First-principles data

Formula  Symmetry  System  Method  Remark  Manganese-55 hyperfine tensor eigenvalue closest to zero [MHz]  Principal value of A(⁵⁵Mn) with the second-largest magnitude [MHz]  Largest-magnitude principal value of the ⁵⁵Mn hyperfine tensor [MHz]  Core-polarization contribution to the ⁵⁵Mn isotropic hyperfine constant [MHz]
wurtzite gallium nitride  P63mc, No. 186  complex of substitutional Mn on the Ga site and substitutional O on the N site, charge +1, spin 2, about Cs symmetry, nucleus: Mn with 3 N at 1.93 to 1.94 Å and 1 O at 2.15 Å, part of the defect and with the most spin  hybrid DFT (HSE06)  transition-metal guests' couplings missed their lab check; the orbital term is left out, and may be large  -23.4  -72.2  -107  -239